Simulation summary

Ru-Ga compound RuGa₂ (Fddd), +1.5% biaxial strain in the (001) plane by SCAN+rVV10 → average volume per atom 14.0 Å³ per atom
fluorite-type CoSi2 (Fm-3m) by sX-LDA → theoretical energy gap 0.00 eV
full-Heusler SnRu₂Zr, +1% biaxial strain in the (001) plane by HSE06 (remark: doubtful) → theoretical smallest valence-to-conduction band gap at the same k-point 0.412 eV
niobium tungsten ruthenium carbide (NbWRuC) (P-6m2) by PBEsol → bulk resistivity at room temperature 34.0 μΩ-cm
CsRbWF6 (P3m1) by LDA → D(E) averaged from about 0.2 eV below to about 0.2 eV above E_F 1.654 states/eV per atom
BaAs₂O₄ (R-3m) by SevenNet-0+D3(BJ) (machine-learned potential) → lowest optical phonon frequency at Γ (imaginary shown as negative) -104.8 1/cm
CaRb₂BrClI₂ (Immm) by HSE06+BSE → n(589 nm) with excitonic effects 1.930
hafnium antimonide (Hf₂Sb) (Fmmm) by optPBE-vdW → average volume per atom 22.4 Å³ per atom